Calculated properties

| Formula | Space group | Case | experiment | Method | Result |
|---|---|---|---|---|---|
| monoclinic Bi2 Ca1 O6 Si1 | P21/c, #14 | - | - | DFT (r2SCAN) | density 6.73 g/cm³; cohesive energy 5.09 eV/atom |
| orthorhombic Al1 Cl4 O2 W1 | Cmcm, #63 | - | - | r2SCAN+U+rVV10 | density 3.15 g/cm³; energy above competing phases 157 meV/atom |
| monoclinic Bi1 Cu4 O3 | Cc, #9 | - | - | r2SCAN+rVV10 | density 7.99 g/cm³; energy above competing phases 68 meV/atom; cohesive energy 4.12 eV/atom; states at Fermi level 0.04 per eV per atom |
| CoB | Cmcm | no spin | CoB (orthorhombic, Pnma): density = 7.25 g/cm³ | DFT (r2SCAN) | density 7.59 g/cm³; cohesive energy 5.73 eV/atom; states at Fermi level 0.313 per eV per atom |